DFT results

We ran PBEsol+D3 on monoclinic Br1 Cl2 Cs2 I3 Sn1 in No. 8 (remark: doubtful: it includes the strain energy of another functional's geometry) and found that its enthalpy of mixing ΔH$_{mix}$ from the Fmm2 end members Cs$_{2}$SnCl$_{3}$I$_{3}$ and Cs$_{2}$SnBr$_{3}$I$_{3}$ is 0.201 meV atom⁻¹.